dihafnium sulfide (Hf2S) [No. 194], V(S)^{0}, 24-atom supercell | PBEsol | N(E) within ~0.4 eV of EF 0.482 states/eV per atom